Computed values

At the GGA-PBEsol level, Al2BAs3 [I-4m2] (+1.5% biaxial strain in the (001) plane) shows a lowest ω_opt(Γ) (< 0 if imaginary) of 82.46 cm⁻¹, an average κ_L at 300 K of 34.76 W/mK, a lattice thermal conductivity perpendicular to the c axis at 300 K of 39.90 W/mK and a κ_l,avg (300 K, no isotope scattering) of 35.00 W/mK.